Calculated properties

| compound | symmetry | functional | calculated band gap [eV] |
|---|---|---|---|
| BTe3O3F15 | P63/m | HSE06+D3 | 6.5 |